Simulation summary

formula & space group & system & functional & result \\
\hline
ordered HfSb0.5As0.25P0.25 & P-3m1, no. 164 & (11-20) slab, 5.7 Å thick film & hybrid DFT (HSE06) & density of states within about 0.2 eV of the Fermi energy 0.244 states/eV per atom \\
Y4ZnAl3 & P4/mmm, no. 123 & (110) slab, 10.0 Å thick film & r2SCAN+SOC & density of states within about 0.2 eV of the Fermi energy 0.514 states/eV per atom \\
HfZrCSb & P-3m1, no. 164 & - & hybrid DFT (HSE06) & density of states within about 0.2 eV of the Fermi energy 0.408 states/eV per atom \\
LaHfNbN3 & P2_1/m, no. 11 & (100) slab, 16.7 Å thick film & hybrid DFT (HSE06) & density of states within about 0.2 eV of the Fermi energy 0.284 states/eV per atom \\
LiCeCu2P2 & - & (11-20)-oriented film, approximately 8 Å thick & BEEF-vdW & density of states within about 0.2 eV of the Fermi energy 0.641 states/eV per atom; spin polarization ratio near the Fermi energy 91.84 %; maximum spin magnetic moment on a single atom 1.021 μB \\
Hf6Sb2As & - & (10-10)-oriented film, ~13 Å thick, indexed on the ordered crystal's axes, outermost Hf replaced by Nb & hybrid DFT (HSE06) & density of states within about 0.2 eV of the Fermi energy 0.560 states/eV per atom \\
UTcC2 & Pnma, no. 62 & (001) slab, 16.4 Å thick film & HSEsol & density of states within about 0.2 eV of the Fermi energy 0.642 states/eV per atom \\
PdNi5 & P-6m2, no. 187 & (11-20) slab, 6.3 Å thick film & N12 & density of states within about 0.2 eV of the Fermi energy 1.638 states/eV per atom; spin polarization ratio near the Fermi energy -75.10 %; maximum spin magnetic moment on a single atom 0.703 μB \\
MgTaRh2 & P4/mmm & (110) surface, 6.4 Å film & DFT (r2SCAN) & density of states within about 0.2 eV of the Fermi energy 0.766 states/eV per atom \\
Ta2Co3Cu3 & Cm, no. 8 & - & hybrid DFT (HSE06) & density of states within about 0.2 eV of the Fermi energy 0.315 states/eV per atom \\
Ca2Ag3In2 & C2/m, no. 12 & - & rMS-RPBEl & density of states within about 0.2 eV of the Fermi energy 0.494 states/eV per atom \\
Ca4Pt2Pd & R-3m, no. 166 & - & MS1 & density of states within about 0.2 eV of the Fermi energy 0.312 states/eV per atom \\